Calculated properties

Within rVV10, ReTa4Te10 (Cm) is found to have an average volume per atom of 27.7 Å³/atom.

Within GW (G₀W₀@PBE), ordered In0.25Al0.75P0.75Sb0.25 (Pmm2) is found to have a calculated energy band gap of 1.50 eV.

Within GGA-PBEsol, InHg2AgSc4 (R-3m) (at the lattice parameters of Sc4AgZn2In) is found to have a DOS within ~0.2 eV of E_F of 1.096 states/eV per atom.

Within r²SCAN, Ti2Ag5 (I4/mmm) is found to have a DOS within ~0.2 eV of E_F of 0.428 states/eV per atom.

Within r²SCAN, Na2LiWO3Br3 (R3) (remark: doubtful) is found to have a harmonic mean of the directional hole effective masses of 0.966 m_e.

Within TASK, SiTe2 (I4/mcm) is found to have a harmonic mean of the directional hole effective masses of 1.229 m_e.

Fe3Rh2PdNi6 (Pmm2) was studied in MACE-MPA-0 (machine-learned potential), where its formation enthalpy equals -0.06 eV per atom.

Within PET-MAD-S 1.6 (machine-learned potential), ordered Sc0.25In0.75N (P-43m) is found to have an average volume per atom of 15.4 Å³/atom.

Mn2Zr (Fd-3m) was studied in GGA-PBEsol, where its DOS within ~0.2 eV of E_F equals 1.092 states/eV per atom, its spin polarization P close to the Fermi level equals 36.09 % and its maximum local spin moment equals 0.788 μB.

SnCd4S3Te2 (R3m) was studied in optB88-vdW, where its DOS within ~0.2 eV of E_F equals 0.182 states/eV per atom.

Within DFT-LDA, C8H5ClN4 (P-1) (at 3 GPa) is found to have a calculated energy band gap of 2.12 eV.

Within PET-OMat-S (machine-learned potential), CrPt12Zn3 (P4/mmm) is found to have an elastic stiffness c44 of 88.33 GPa, a Poisson's ratio from the Hill-averaged bulk and shear moduli of 0.325, a polycrystalline P-wave velocity of 3.834 km/s, a speed of sound (shear waves, polycrystal) of 1.952 km/s and a Debye temperature from elastic constants of 263.9 K.

Sn3GeO8 (Immm) (-1.6% biaxial strain in the (001) plane) was studied in HSE, where its average volume per atom equals 11.0 Å³/atom.

ScCoNiGe2 (I-4m2) was studied in SevenNet-0 (machine-learned potential), where its formation enthalpy equals -0.60 eV per atom.

Cr6Ni3Pt (Amm2) (at 8 GPa) was studied in r²SCAN, where its unit-cell parameter a equals 3.411 angstrom, its lattice parameter b equals 3.406 angstrom, its cell length c equals 19.12 angstrom, its mass density equals 10.21 g/cc, its average nearest-neighbor distance equals 2.410 angstrom and its ⟨d⟩ from the Cr site to its 12 NNs equals 2.518 angstrom.

Within GGA-PBEsol, Hf2Si (I4/mcm) (uniaxially strained by -1.5% along [100]) is found to have a calculated energy band gap of 0.00 eV.